r²SCAN+rVV10 predicts that SnPb3Te4 (space group Pm-3m, no. 221) has a cell volume per atom of 34 Å³ per atom.

MACE-MPA-0 (machine-learned potential) predicts that CoNiGeSi (space group Pmc21, no. 26) has a cell volume per atom of 13 Å³ per atom.